bare Mo(110) versus amorphous Si3N4 with 4.3 NH2 and 4.3 NH per nm², initial uptake of MoCl5 after the inhibitor trichloro(propyl)silane (100 Pa; a full layer wherever it stays), precursor at 10 Pa; transition-state theory on rev-vdW-DF2//r²SCAN+rVV10 (no better than guessing on published processes) (remark: this method missed its lab check on sticking probabilities; first steps on ideal surfaces, not a film's selectivity; one patch of a glass that a learned potential made; the limits are for a further step that takes 1 s or no time; the slab has a lower form; this approach missed its lab check on selectivity; uptake on Mo(110) is rough; uptake on Si3N4 is rough); lower limit of log10 of the uptake-rate ratio Mo(110)/Si3N4 at 250 °C: 17.6; upper limit of log10(R_Mo(110)/R_Si3N4) for uptake at 250 °C: 18.7